(101) surface of α-cristobalite SiO₂ with an areal chlorine density of 4.9 nm⁻², bis(cyclopentadienyl)ruthenium adsorbed, surface cell area 1.63 nm² by r²SCAN+rVV10 => adsorption-induced change in cell dipole moment, positive with the positive end outward 0.06 e Å, ZPE correction to the adsorption energy 0.02 eV, entropy change on adsorption (harmonic approximation, 250 °C, 1 bar) -159 J/(mol K)
TiN(111), with a full layer of O in the places of the next N, and H on one O in three, Mo(C6H6)2 adsorbed, 0.93 nm² cell by r²SCAN+rVV10 => adsorption-induced change in cell dipole moment, positive with the positive end outward 0.35 e Å, ΔΦ -0.69 eV, ZPE correction to the adsorption energy 0.04 eV, entropy change on adsorption (harmonic approximation, 250 °C, 1 bar) -165 J/(mol K)